First-principles data

crystal	method	interfacial energy [J/m2]
Hf₅Sn₃ deposited on 6H-SiC(0001)	r²SCAN	1.66